Calculated properties

| Formula | Space group | Case | Theory | Remark | Result | experiment |
|---|---|---|---|---|---|---|
| WHfIr₂O₈ | Pmmm | using the WRuIr₂O₈ cell parameters | PBE | - | density of states within about 0.4 eV of the Fermi level 0.397 states/eV per atom | - |
| VW₂MoS₈ | P3m1 | using the TaW₂MoS₈ cell parameters | TPSS | - | density of states within about 0.4 eV of the Fermi level 0.139 states/eV per atom; spin polarisation near the Fermi level -28.76 %; largest spin moment on one atom 0.790 μB | - |
| Ta₃AlC₂ MAX phase | - | (0001) plane strained biaxially by +1.2% | r2SCAN | - | density of states within about 0.4 eV of the Fermi level 0.204 states/eV per atom; energy relative to the unstrained cell 5.901 meV/atom; mean in-plane stress, positive in tension 5.696 GPa | - |
| TaW₂MoS₈ | Pmm2 | -3% [100] uniaxial strain, lateral dimensions fixed | LDA | - | density of states within about 0.4 eV of the Fermi level 0.278 states/eV per atom; energy relative to the unstrained cell 12.78 meV/atom; uniaxial stress, positive in tension -8.405 GPa | - |
| Pt₃Al₇ | Im-3m | using the Pt₃Ga₇ cell parameters | PBEsol | doubtful | density of states within about 0.4 eV of the Fermi level 0.254 states/eV per atom | - |
| TaWMo₂Se₈ | P-6m2 | ε_biax = -2.4% in the (0001) plane, all other strains zero | LDA | - | density of states within about 0.4 eV of the Fermi level 0.220 states/eV per atom | - |
| ordered PtGe₀.₃₇₅Si₀.₆₂₅ | Pm | (001) plane strained biaxially by +0.5% | PBEsol | - | density of states within about 0.4 eV of the Fermi level 0.253 states/eV per atom; energy relative to the unstrained cell 0.620 meV/atom; mean in-plane stress, positive in tension 1.266 GPa | - |
| Hf₂ZrTaO₈ | Pmm2 | (001) plane strained biaxially by -0.5% | PBEsol | doubtful | density of states within about 0.4 eV of the Fermi level 0.297 states/eV per atom | - |
| Ag11CuSn4 | Pmm2 | +2.4% biaxial strain in the (001) plane | LDA | doubtful: the k-mesh, or the interpolation on it, may be too coarse | density of states within about 0.4 eV of the Fermi level 0.255 states/eV per atom | - |
| YInSnMoS8 | I-4m2 | - | vdW-DF2 | doubtful | density of states within about 0.4 eV of the Fermi level 0.343 states/eV per atom | - |
| Hf3NbO8 | Pm-3m | at 4.5 GPa | PBE | doubtful: the average over energy may be far from the value at the Fermi level itself, and can even change the other way | density of states within about 0.4 eV of the Fermi level 0.331 states/eV per atom | - |
| CuZn₂O₃ | P3m1 | - | r2SCAN | doubtful | density of states within about 0.4 eV of the Fermi level 0.335 states/eV per atom; spin polarisation near the Fermi level -77.81 % | - |
| Ti3ReSe8 | P-6m2 | at 0.5 GPa | rev-vdW-DF2 | - | density of states within about 0.4 eV of the Fermi level 0.468 states/eV per atom | - |
| Al₃B₃N₅Sb | P3m1 | - | TPSS | - | density of states within about 0.4 eV of the Fermi level 0.122 states/eV per atom | - |
| VB₂ | P6₃/mmc | - | PBEsol | - | density of states within about 0.4 eV of the Fermi level 0.217 states/eV per atom; shear modulus (Hill average) 243.2 GPa; Young's modulus (Hill average) 564.7 GPa; elastic constant C11 578.0 GPa; elastic constant C12 111.8 GPa; elastic constant C13 123.4 GPa | VB2 (P6/mmm): Young's modulus = 510 GPa |
| LiPdGa₂ | Fm-3m | - | LDA | - | density of states within about 0.4 eV of the Fermi level 0.252 states/eV per atom | - |
| MoNbTi₂O₈ | C2/m | at 2 GPa | optB88-vdW | - | density of states within about 0.4 eV of the Fermi level 0.417 states/eV per atom; spin polarisation near the Fermi level 23.89 %; largest spin moment on one atom 1.282 μB | - |
| Ti₆CN₅ | P2/m | +3% [010] uniaxial strain, lateral dimensions fixed | PBEsol | doubtful: the average over energy may be far from the value at the Fermi level itself, and can even change the other way | density of states within about 0.4 eV of the Fermi level 0.395 states/eV per atom | - |
| NbWMo₂S₈ | Pmm2 | at 6 GPa | TPSS | doubtful | density of states within about 0.4 eV of the Fermi level 0.230 states/eV per atom | - |
| ordered Zr₀.₂₅Ti₀.₇₅Si₂ | Amm2 | - | SCAN | doubtful: the average over energy may be far from the value at the Fermi level itself, and can even change the other way | density of states within about 0.4 eV of the Fermi level 0.265 states/eV per atom | - |
| MnFePtNi9 | P3m1 | -0.8% biaxial strain in the (0001) plane | PBEsol | - | density of states within about 0.4 eV of the Fermi level 1.119 states/eV per atom; spin polarisation near the Fermi level -35.71 %; largest spin moment on one atom 3.268 μB; energy relative to the unstrained cell 2.133 meV/atom; mean in-plane stress, positive in tension -3.910 GPa | - |
| Ti₃Nb₃Al₂C₄ | P-3m1 | (0001) plane strained biaxially by +1% | PBE | - | density of states within about 0.4 eV of the Fermi level 0.321 states/eV per atom | - |
| FeCl₂ | C2/m | (001) plane strained biaxially by +3% | rev-vdW-DF2 | not the ground state; doubtful | density of states within about 0.4 eV of the Fermi level 0.955 states/eV per atom | - |
| o-Ni₄B₃ | - | ε_biax = -3% in the (001) plane, all other strains zero | r2SCAN | - | density of states within about 0.4 eV of the Fermi level 0.306 states/eV per atom; energy relative to the unstrained cell 31.61 meV/atom; mean in-plane stress, positive in tension -22.09 GPa | - |
| HfNb₅Ti₄Si₆ | Amm2 | using the HfZr₅Ti₄Si₆ cell parameters | r2SCAN | - | density of states within about 0.4 eV of the Fermi level 0.840 states/eV per atom | - |
| CuCo₂P₂I₂ | F-43m | using the CuRh₂P₂I₂ cell parameters | PBE | - | density of states within about 0.4 eV of the Fermi level 0.541 states/eV per atom; spin polarisation near the Fermi level -39.04 %; largest spin moment on one atom 0.436 μB | - |
| Ti2NbN3 | C2/m | +1.2% shear strain between [010] and [100] | r2SCAN | - | density of states within about 0.4 eV of the Fermi level 0.407 states/eV per atom | - |
| Ru2PtAg | P3m1 | - | SCAN | - | density of states within about 0.4 eV of the Fermi level 0.655 states/eV per atom | - |
| ordered Nb₀.₅Ta₀.₅Si | Pmm2 | at 2.5 GPa | RPBE | - | density of states within about 0.4 eV of the Fermi level 0.470 states/eV per atom | - |
| SrScCu₁₀ | P6/mmm | uniaxial strain ε = +3% along [0001] | LDA | - | density of states within about 0.4 eV of the Fermi level 0.494 states/eV per atom | - |
| Pt2Se3Te | P-3m1 | +1% biaxial strain in the (0001) plane | PBE+D3(BJ) | - | density of states within about 0.4 eV of the Fermi level 0.319 states/eV per atom; energy relative to the unstrained cell 2.222 meV/atom; mean in-plane stress, positive in tension 1.772 GPa | - |
| VPt3Se8 | P-3m1 | +2% uniaxial strain along [1-100], other dimensions held | PBE | - | density of states within about 0.4 eV of the Fermi level 0.386 states/eV per atom; spin polarisation near the Fermi level 44.36 %; largest spin moment on one atom 2.090 μB | - |